Calculated properties

compound & space group & theory & K$_{0}$ [GPa] \\
\hline
Lu3Ni8Al & P63/mmc & r2SCAN & 151 \\